Simulation summary

a-SiO$_{2}$ with a surface OH coverage of 4.1 per nm², reaction O-H* + MoO2Cl2 → O-MoO2Cl* + HCl at a full inhibitor layer of acetic acid (bound by AcOH + OH* → C2H3O2* + H2O; 3.4 per nm²), less one molecule per cell,, in-plane cell area 1.45 nm², pressure of the gas 10 Pa | transition-state theory on r²SCAN+rVV10 (remark: not checked against measurements; an unconfirmed saddle; one patch of a glass that a learned potential made; the slab has a lower form; with estimated vibrations) | Arrhenius activation energy at 400 °C, relative to the adsorbed state: 0.74 eV | log10 of the forward prefactor in s⁻¹ at 400 °C, with the adsorbed state as the initial state: 13.2 | log10 of the forward rate constant from the adsorbed state (s⁻¹) at 400 °C: 7.7 | log10(k_−1/s⁻¹) for the reverse step at 400 °C: 11.0 | log10 of the reaction probability per surface collision at 400 °C: -3.7